Ba2ZrNbO6 (P4/mmm) by SevenNet-0 (machine-learned potential) -> lowest optical-branch frequency at the BZ center (negative for an imaginary mode) 69.99 1/cm